Calculated properties

aluminum (Al) (#225), atomic O adsorbate on the (111)-oriented surface, fcc-hollow adsorption of O midway between close-packed steps (type B, triangular microfacet), 3-fold coordinated by terrace Al, O–O spacing 8.5 Å in the step direction, unreconstructed vicinal (332) with 13.1 Å terraces by PBEsol => Δz above the unrelaxed top layer of the terrace 0.84 angstrom, minimum O-Al distance 1.85 angstrom
ruthenium metal (Ru) (#194), manganese as a solute on the (0001) face, unreconstructed vicinal (011̄9) surface, close-packed A-type step (square microfacet), alternating A and B steps, average terrace width 10.5 Å, one Mn per 8.1 Å of step length, Mn adatom at an fcc hollow site on the terrace by PBEsol => Δz above the unrelaxed top layer of the terrace 1.91 angstrom, minimum Mn-Ru distance 2.51 angstrom